DFT results

With PBEsol on HSE06 geometries, we obtain for a substitutional B impurity at the Hf site in monoclinic HfO2 (charge +1, spin 1, about C1 symmetry, nucleus: Hf with 7 O at 2.03 to 2.25 Å, 6.3 Å from the atom with the most spin) (remark: a lower, rearranged state exists; the isotropic part lacks core polarization) an A_iso(¹⁷⁷Hf) of 12.8 MHz and a dipolar ¹⁷⁷Hf hyperfine coupling constant T (A∥ = a_iso + 2T) of 2.92 MHz.